r2SCAN run on SmCd2 (P6/mmm) finished: shortest Cd–Cd distance = 2.86 Å, nearest-neighbour Sm–Cd distance = 3.36 Å
r²SCAN+rVV10 run on RbCdRuBr6 (#5) finished: hole effective mass at 2° from the c axis = 4.4 m_0, effective hole mass parallel to b = 11 m_0, hole effective mass m_h* at 2° from the (100) normal = 14 m_0
r2SCAN run on BaMnRhO6 (#149) finished: Mn quadrupolar coupling magnitude = 8.59 MHz, highest pure quadrupole resonance frequency of manganese = 2.58 MHz, principal component of the electric field gradient at the rhodium site = 4.33 ×10²¹ V/m², quadrupole asymmetry parameter for rhodium = 0.00, principal component of the electric field gradient at the oxygen site = 5.28 ×10²¹ V/m², quadrupole asymmetry parameter for oxygen = 0.65
r2SCAN run on Nb4InB2As (#187) finished: nearest-neighbour Nb–B distance = 2.25 Å, nearest-neighbour Nb–As distance = 2.63 Å, nearest-neighbour Nb–In distance = 3.04 Å